DFT results

Q: What does HLE17 give for TiWPtAl3 (Amm2)?
A: The average DOS within approximately ±0.2 eV of the Fermi level is 0.391 states/eV per atom.

Q: What does r²SCAN give for tetragonal KScF4 (No. 123) (at the lattice parameters of ScAgF4)?
A: The lowest zone-center optical phonon frequency (negative if imaginary) is 162.7 cm-1, the average ε∞ is 2.406, the static refractive index n(0) averaged over directions is 1.551 and the linear birefringence (e-ray index minus o-ray index) is -0.052.

Task: estimate the PBEsol0 result for monoclinic ordered NaGaSTe0.5Se0.5 (No. 6).
Answer: cell volume per atom 26.8 Å3/atom

Task: estimate the MS2 result for cubic Mo4ZrNb (No. 216).
Answer: average DOS within approximately ±0.2 eV of the Fermi level 0.664 states/eV per atom

Q: What does rev-vdW-DF2 give for orthorhombic Co2Ru2YLaB4 (No. 21) (under uniaxial strain of -0.75% in the [100] direction)?
A: The cell volume per atom is 13.8 Å3/atom.

Q: What does GGA-PBEsol give for tetragonal InAgAu2 (No. 139)?
A: The average DOS within approximately ±0.2 eV of the Fermi level is 0.310 states/eV per atom, the ⟨vF⟩ is 12.11 10⁵ m/s, the shear modulus (VRH average) is 21.67 GPa, the Young's modulus (Voigt–Reuss–Hill average) is 61.51 GPa, the C11 is 148.0 GPa and the C12 is 107.7 GPa.

Q: What does r²SCAN give for cubic Co2Mn (No. 227)?
A: The lowest zone-center optical phonon frequency (negative if imaginary) is 177.3 cm-1.

Q: What does PET-OMat-S (machine-learned potential) give for orthorhombic BAl3P3As (No. 25)?
A: The shear modulus (VRH average) is 50.94 GPa, the Young's modulus (Voigt–Reuss–Hill average) is 128.5 GPa, the Poisson's ratio (Hill) is 0.261, the HV (empirical estimate) is 7.692 GPa, the longitudinal acoustic velocity (polycrystalline average) is 7.450 km/s and the vt (polycrystal) is 4.236 km/s.

Task: estimate the r²SCAN+D4 result for cubic Rb2SCl6 (No. 225) (under uniaxial strain of +1% in the [111] direction).
Answer: cell volume per atom 26.9 Å3/atom

Q: What does WC give for orthorhombic Ir2W (No. 63) (at the lattice parameters of WNi2)?
A: The average DOS within approximately ±0.2 eV of the Fermi level is 0.556 states/eV per atom.

Task: estimate the MEAM (force field) result for L10 CoPt (P4/mmm) (remark: without LO-TO splitting).
Answer: ω_max(Γ) 222 cm-1

Q: What does WC give for tetragonal Ag2SrS2 (No. 139)?
A: The electron effective mass is 0.14 m0.

Q: What does HSE give for Zr2TaNbO8F2 (P2) (+1.5% biaxial strain in the (001) plane)?
A: The computed band-gap energy is 4.86 eV.

Q: What does G0W0+BSE give for tetragonal SiBr4 (No. 121) (at 4 GPa)?
A: The lowest direct exciton binding energy is 1.019 eV and the refractive index n at 589 nm with electron-hole interaction is 2.025.

Task: estimate the rMS-RPBEl result for Mg2CdZnO4 (P-4m2).
Answer: cell volume per atom 13.3 Å3/atom

Q: What does PET-OMat-S (machine-learned potential) give for orthorhombic TaCu3S2Te2 (No. 35)?
A: The cell volume per atom is 23.9 Å3/atom.

Task: estimate the LDA+U result for rutile MoO2 (P42/mnm).
Answer: average DOS within approximately ±0.2 eV of the Fermi level 0.053 states/eV per atom, spin polarization near the Fermi level 100 % and largest atomic spin magnetic moment 1.991 μ_B

Task: estimate the HSE result for Pt4ZnCuAl2 (Cmmm).
Answer: elastic-constant Debye temperature TD 336.1 K

Q: What does GGA-PBEsol give for rhombohedral ordered Ga0.8Al0.2P0.2As0.8 (No. 160) ((0001) in-plane biaxial strain of -2.25%, no out-of-plane cell relaxation)?
A: The lowest zone-center optical phonon frequency (negative if imaginary) is 43.81 cm-1.

Task: estimate the mBEEF result for stishovite (SiO2) (under uniaxial strain of -2% in the [100] direction).
Answer: E(ε) − E(0) 3.687 meV atom⁻¹ and uniaxial normal stress (compression negative) -7.152 GPa

Q: What does r²SCAN+D3(BJ) give for ZrS2 (R-3m) (-1% biaxial strain in the (0001) plane)?
A: The E(ε) − E(0) is 2.430 meV atom⁻¹ and the average in-plane stress (tensile positive) is -1.725 GPa.

Q: What does HSE give for rhombohedral ordered In0.5Ga0.5P0.5Sb0.5 (No. 160) (+3.6% strain along the [0001] axis, no transverse cell relaxation)?
A: The computed band-gap energy is 0.00 eV.

Q: What does HSE give for monoclinic ordered Cd0.25Zn0.75Se0.75Te0.25 (No. 8)?
A: The formation energy is -0.74 eV/atom.

Q: What does vdW-DF-C09 give for Ba3Mg3AsP2H3 (R3)?
A: The cell volume per atom is 21.0 Å3/atom.